DFT results

hcp hafnium [P6$_{3}$/mmc, #194]
functional: PBEsol+U
density of states N(E) averaged over approximately E$_{F}$ ± 0.2 eV: 0.821 states/eV per atom
average electron speed at the Fermi level: 3.508 10⁵ m/s

ZrCuPb$_{2}$ [P4/nmm, #129]
functional: EAM (force field)
remark: doubtful: it relaxed to a cell whose proportions differ from the given one's by over 8%
atomic volume: 24.8 Å³/atom